Calculated properties

According to PET-OMAD-S (machine-learned potential), Mg4Zn4S5Se3 in R3m has a formation energy from the elements of -1.02 eV/atom. At the optB88-vdW level, Ba2ScSbO6 in Fm-3m (+2.25% biaxial strain in the (001) plane) shows an elastic strain energy of 12.03 meV atom⁻¹ and an average in-plane stress (tensile positive) of 5.701 GPa. At the PET-OMat-S (machine-learned potential) level, YFe2Ga2C in P4/mmm (-1.5% isotropic strain within the (001) plane) shows an elastic strain energy of 6.750 meV atom⁻¹ and an average in-plane stress (tensile positive) of -5.481 GPa. According to PBEsol, SrPtGe2Si in I4mm has a formation energy from the elements of -0.69 eV/atom.